DFT results

When InScTe$_{3}$ (C2/m) is calculated with HSEsol, the energy of formation is -0.9 eV/atom.

When AcAs (Fm-3m) is calculated with r2SCAN+rVV10, the volume is 33 Å³/atom.

When ordered Hg$_{0.25}$Zn$_{0.75}$Se (Pmn2$_{1}$) is calculated with strained cells' stresses (r2SCAN+rVV10), the longitudinal modulus, as AMSET was given it is 96 GPa.

We ran HSE06 on MoYCaNaO$_{6}$ (P2$_{1}$) and found that its theoretical least direct gap is 4.16 eV.